First-principles data

crystal  space group  case  measured  method  formation energy [eV/atom]
NaZnAs  Pnma  -  -  hybrid DFT (HSE06)  -0.50
Ni2AlP  P21/c  -  -  DFT (PBEsol)  -0.62
AgZn(SeO4)2  C2/m  -  -  DFT (r2SCAN)  -0.75
Ba3Pd4Tl7  C2/m  -  -  DFT (r2SCAN)  -0.45
hexagonal InGaO3  P63/mmc  -  -  B3LYP  -1.84
CdAl4P4Se  Cm  -  -  r2SCANh  -0.75
LaMnSbO6  P312  -  -  DFT (r2SCAN)  -2.43
NiPtF6  R-3  -  -  DFT (r2SCAN)  -1.83
La7Ir5  C2/m  -  -  DFT (r2SCAN)  -0.74
Cu2B2Se3S  C2  -  -  r2SCANh  -0.29
Zr3Mn4Si4  Immm  -  -  DFT (r2SCAN)  -0.67
MnCoGa  P-3m1  spin-unpolarized  -  DFT (r2SCAN)  0.24
Ca6Fe7V3O24  I-43d  -  -  r2SCAN+U  -2.49
Pb2ZrTiO6  R3  -  -  DFT (r2SCAN)  -2.61
clinopyroxene NaCrGe2O6  -  -  -  r2SCAN+U  -2.09
Na2CeO3  C2/c  -  -  DFT (r2SCAN)  -2.67
perovskite YMnO3  -  -  -  r2SCAN+U  -3.04
Sc5SbSe4  Immm  -  -  r2SCAN+rVV10  -1.67
MoCoSi  Pnma  -  -  DFT (PBEsol)  -0.55
PtAl5  Cmmm  -  -  DFT (r2SCAN)  -0.33
ZrTa2O7  Pa-3  -  -  hybrid DFT (HSE06)  -3.06
Sc4GeTe3  Pm-3m  -  -  DFT (r2SCAN)  -1.19
CuMg2InS4  I-42m  -  -  HSEsol  -1.10
Y2ScN3  P-3m1  -  -  hybrid DFT (HSE06)  -1.84
In3SbTe2  Immm  -  -  r2SCAN+rVV10  -0.32
Mg2Si2As3P  C2  -  -  DFT (r2SCAN)  -0.45
Hf2SnP  P63/mmc  -  -  DFT (r2SCAN)  -0.89
HfZrN2  R-3m  -  -  DFT (PBEsol)  -1.91
LiScF4  I41/a  -  -  DFT (r2SCAN)  -3.92
GeTeO5  P21  -  -  DFT (r2SCAN)  -1.28
Ba2B4Se13  P21/c  -  -  DFT (r2SCAN)  -0.67
trigonal Ge2Sb2Te5  -  -  formation enthalpy = -96.16 kJ/mol (layered tetradymite-like, 298 K, silver-saturated, extrapolated from 455-505 K, EMF of galvanic cells)  rev-vdW-DF2  -0.09